PET-OMat-S (machine-learned potential) gives neutral molybdenum on the tungsten site (site 3 of 3) in Mo1 Ta1 W6 (space group P4/mmm) (32-atom simulation cell, with respect to the elemental phases) a defect formation enthalpy ΔH$_{f}$ of -0.06 eV. SevenNet-0 (machine-learned potential) predicts that a neutral vacancy on the beryllium sublattice (12-fold site) in Be17 Zr2 (space group R-3m) (in the beryllium-rich limit, using a cell of 38 atoms) has a defect formation enthalpy ΔH$_{f}$ of 1.24 eV. MS-PBEl predicts that a neutral Si vacancy (site 1 of 2) in Mg2Si (space group P-62m) (54-atom cell, Mg-rich) (remark: doubtful: it includes the strain energy of another functional's geometry) has a defect formation enthalpy ΔH$_{f}$ of 0.99 eV. HSE predicts that neutral gold on the selenium site in Au1 Cs5 O2 Se1 (space group P4/mmm) (36-atom simulation cell, with respect to the elemental phases) (remark: doubtful: it includes the strain energy of another functional's geometry) has a defect formation enthalpy ΔH$_{f}$ of 3.24 eV. r²SCAN+D4 gives neutral selenium on the tellurium site (site 4 of 4) in Ga5 In3 Se4 Te4 (space group Pm) (32-atom simulation cell, with respect to the elemental phases) a defect formation enthalpy ΔH$_{f}$ of -0.44 eV. PET-OMat-S (machine-learned potential) predicts that neutral phosphorus on the tellurium site (site 2 of 2) in La8 N1 P3 Te4 (space group R-3m) (32-atom simulation cell, with respect to the elemental phases) has a defect formation enthalpy ΔH$_{f}$ of 0.33 eV. PET-OMAD-S (machine-learned potential) predicts that neutral sulfur on the selenium site (site 2 of 3) in ordered ZnS$_{0.25}$Se$_{0.75}$ (space group Cm) (32-atom simulation cell, with respect to the elemental phases) has a defect formation enthalpy ΔH$_{f}$ of -0.29 eV. GGA-PBEsol gives a neutral vacancy on the selenium sublattice (site 2 of 2) in a sheet of ordered HfS$_{1.5}$Se$_{0.5}$ (36-atom simulation cell, with respect to the elemental phases) (remark: doubtful) a defect formation enthalpy ΔH$_{f}$ of 2.88 eV. r²SCAN predicts that neutral copper on the calcium site (next to 6 Au and 2 Cu) in Au5 Ca6 Cu1 (space group C2/m) (36-atom simulation cell, with respect to the elemental phases) has a defect formation enthalpy ΔH$_{f}$ of 1.32 eV. r²SCAN-L gives a neutral hydrogen interstitial defect in Fe1 Mn1 Ni2 (space group P4/mmm) (32-atom simulation cell, with respect to the elemental phases) (remark: doubtful: it includes the strain energy of another functional's geometry) a defect formation enthalpy ΔH$_{f}$ of 0.12 eV. MACE-MPA-0 (machine-learned potential) gives a neutral vacancy on the indium sublattice (12-fold site) in Ca1 In7 Pt2 (space group I4/mmm) (30-atom simulation cell, with respect to the elemental phases) a defect formation enthalpy ΔH$_{f}$ of 1.00 eV. r²SCAN-L gives neutral gallium on the arsenic site (site 3 of 3) in As5 Ga6 P1 (space group P-4m2) (24-atom simulation cell, with respect to the elemental phases) (remark: doubtful: it includes the strain energy of another functional's geometry) a defect formation enthalpy ΔH$_{f}$ of 2.09 eV. GGA-PBEsol gives a neutral Pd-on-Bi antisite in Pd9AgBi2 (space group P4/mmm) (24-atom cell, from the pure elements) a defect formation enthalpy ΔH$_{f}$ of 1.31 eV. MACE-MPA-0 (machine-learned potential) gives a neutral vacancy on the aluminum sublattice in Al3 La1 Pd2 (space group P6/mmm) (36-atom simulation cell, with respect to the elemental phases) a defect formation enthalpy ΔH$_{f}$ of 1.73 eV. HSE06+D3(BJ) gives a neutral vacancy on the zirconium sublattice (site 1 of 2) in zirconium diselenide (space group P6$_{3}$/mmc) (in the selenium-rich limit, using a cell of 36 atoms) (remark: doubtful: it includes the strain energy of another functional's geometry) a defect formation enthalpy ΔH$_{f}$ of 2.64 eV. GGA-PBEsol predicts that a neutral Al vacancy (site 2 of 3) in NbRu5NiAl5 (space group I-4m2) (24-atom cell, from the pure elements) has a defect formation enthalpy ΔH$_{f}$ of 4.06 eV. GGA-PBEsol gives a neutral H interstitial in In5Al (space group Cmmm) (36-atom cell, In-rich) (remark: doubtful) a defect formation enthalpy ΔH$_{f}$ of 0.41 eV. optPBE-vdW gives a neutral native platinum interstitial in Ge4 La3 Pt4 (space group Immm) (33-atom simulation cell, with respect to the elemental phases) (remark: doubtful: it includes the strain energy of another functional's geometry) a defect formation enthalpy ΔH$_{f}$ of 0.13 eV. r²SCAN predicts that neutral gallium on the indium site (site 3 of 3) in Ga5 In3 S2 Se6 (space group P3m1) (48-atom simulation cell, with respect to the elemental phases) (remark: doubtful: it includes the strain energy of another functional's geometry) has a defect formation enthalpy ΔH$_{f}$ of -0.25 eV. HSE predicts that a neutral Cl vacancy (site 3 of 3) in CuFeCl3Br (space group P1) (24-atom cell, from the pure elements) (remark: doubtful: it includes the strain energy of another functional's geometry) has a defect formation enthalpy ΔH$_{f}$ of 1.71 eV. N12 predicts that a neutral vacancy on the oxygen sublattice in Ba2 Cu1 F1 O2 (space group R-3m) (42-atom simulation cell, with respect to the elemental phases) (remark: doubtful: it includes the strain energy of another functional's geometry) has a defect formation enthalpy ΔH$_{f}$ of 4.86 eV. GGA-PBEsol predicts that neutral scandium on the hafnium site in Hf1 Ni5 Sc4 (space group P4/mmm) (40-atom simulation cell, with respect to the elemental phases) has a defect formation enthalpy ΔH$_{f}$ of -0.15 eV. HSE gives a neutral vacancy on the rubidium sublattice (next to 4 As, 2 Cs, 4 Cu and 5 Rb) in As2 Cs1 Cu2 Rb3 (space group Pm) (32-atom simulation cell, with respect to the elemental phases) (remark: doubtful: it includes the strain energy of another functional's geometry) a defect formation enthalpy ΔH$_{f}$ of 1.17 eV. r²SCAN+rVV10 gives a neutral vacancy on the copper sublattice (10-fold site) in Ca2 Cu4 Ga2 La1 (space group C2/m) (27-atom simulation cell, with respect to the elemental phases) a defect formation enthalpy ΔH$_{f}$ of 0.55 eV. optB88-vdW predicts that a neutral oxygen interstitial defect in Ca1 H6 Lu1 Na1 (space group P-6) (54-atom simulation cell, with respect to the elemental phases) (remark: doubtful: it includes the strain energy of another functional's geometry) has a defect formation enthalpy ΔH$_{f}$ of -3.74 eV. optPBE-vdW gives a neutral vacancy on the oxygen sublattice (site 3 of 3) in O7 Sr3 Ta2 (space group I4/mmm) (24-atom simulation cell, with respect to the elemental phases) (remark: doubtful: it includes the strain energy of another functional's geometry) a defect formation enthalpy ΔH$_{f}$ of 6.18 eV. PET-MAD-S 1.6 (machine-learned potential) predicts that a neutral vacancy on the tungsten sublattice (next to 4 Nb, 2 Ta and 2 W) in Nb2 Ta1 W5 (space group I4/mmm) (32-atom simulation cell, with respect to the elemental phases) has a defect formation enthalpy ΔH$_{f}$ of 2.50 eV. r²SCAN+D3(BJ)-ATM predicts that a neutral Ta interstitial in Cu3TaS3Te (space group R3m) (32-atom cell, from the pure elements) (remark: doubtful: it includes the strain energy of another functional's geometry) has a defect formation enthalpy ΔH$_{f}$ of 3.56 eV. r²SCAN+D3(BJ) gives a neutral copper interstitial defect in Ba1 H4 O4 P2 (space group Ccce) (44-atom simulation cell, with respect to the elemental phases) a defect formation enthalpy ΔH$_{f}$ of 3.81 eV. MACE-MPA-0 (machine-learned potential) gives a neutral vacancy on the bismuth sublattice in Bi1 La1 Te1 (space group Pnma) (24-atom simulation cell, with respect to the elemental phases) a defect formation enthalpy ΔH$_{f}$ of 0.82 eV. r²SCAN gives a neutral vacancy on the potassium sublattice (site 2 of 2) in Hf5 K4 O12 (space group P-3m1) (42-atom simulation cell, with respect to the elemental phases) a defect formation enthalpy ΔH$_{f}$ of 4.85 eV. HSE predicts that a neutral Li vacancy in RbLi2YCl6 (space group R-3) (40-atom cell, from the pure elements) (remark: doubtful: it includes the strain energy of another functional's geometry) has a defect formation enthalpy ΔH$_{f}$ of 5.82 eV.